{"compound": "amorphous ZrO2 on amorphous SiO2", "system": "Zr atom (bonded to 1 H at 1.81 Å and 5 O at 2.06 to 2.31 Å; bonded to the added H; 1.0 Å into the amorphous ZrO2 from the interface) at interstitial H (charge -1; 0.4 Å into the amorphous SiO2 from the interface) in a stack", "method": "HSE", "remark": "one small model of the interface; includes a wider rearrangement of the stack", "q_Zr (IAO, ground state) [e]": 1.48}
{"compound": "amorphous ZrO2 on amorphous Al2O3", "system": "Zr atom (bonded to 6 O at 2.00 to 2.40 Å and 1 Al at 3.20 Å; 2.0 Å from the defect's centre; 0.4 Å into the amorphous ZrO2 from the interface) at an O vacancy (charge +1; spin moment 1 μB; 0.5 Å into the amorphous Al2O3 from the interface) in a stack", "method": "HSE", "remark": "one small model of the interface", "q_Zr (IAO, ground state) [e]": 1.52}
{"compound": "a-Hf0.5Zr0.5O2/a-SiO2 stack", "system": "Zr atom (bonded to 1 H at 1.94 Å and 6 O at 2.13 to 2.67 Å; bonded to the added H; 5.5 Å into the amorphous Hf0.5Zr0.5O2 from the interface) at interstitial H (charge -2; spin moment 1 μB; 4.5 Å into the amorphous Hf0.5Zr0.5O2 from the interface) in a stack", "method": "HSE", "remark": "one small model of the interface; includes a wider rearrangement of the stack", "q_Zr (IAO, ground state) [e]": 1.25}